DFT results

Ni(cyclo[CCHCHCHCH])(CH₂CHCH₂)* → Ni(CH₂CHCH₂)* + cyclo[CCHCHCHCH]* on Al-terminated NiAl(100)
functional: harmonic transition-state theory on r²SCAN+rVV10//rev-vdW-DF2
remark: the same calculation in rev-vdW-DF2 missed its lab check on barriers; the saddle has no imaginary mode on a rigid slab; close to its periodic image, so may depend on the cell's size
log₁₀(k_−1/s⁻¹), reverse step, per site with θ = 1 for each reacting adsorbate, T = 300 °C: 2.2

SiH₃CH₃* → SiH₂CH₃* + H* elementary reaction on Si-terminated MnP-type RhSi ((011) facet, axes b < a < c) with an Cl precoverage of 8.8 per nm², in-plane cell area 1.58 nm²
functional: harmonic transition-state theory on RPBE//rev-vdW-DF2
remark: may be too fast, as any rise to the separated fragments isn't counted
log₁₀(k_−1/s⁻¹), reverse step, per site with θ = 1 for each reacting adsorbate, T = 300 °C: 6.1